Formula & Symmetry & System & Method & Integrated spin magnetization in the atom's Voronoi volume [electrons] \\
\hline
monoclinic HfO2 & P21/c & Sr on Hf's site next to W on Hf's site, charge -1, spin 1/2, about C1 symmetry, nucleus: Hf with 7 O at 2.03 to 2.24 Å, 3.55 Å from the atom with the most spin & PBEsol on HSE06 geometries & 0.001 \\